Compound & Symmetry & Functional & Curie Weiss temperature [K] \\
\hline
Ag2CoF6 & No. 136 & r2SCAN meta-GGA & 141 \\
Nb6VFe & I4/mmm & r2SCAN meta-GGA & 71 \\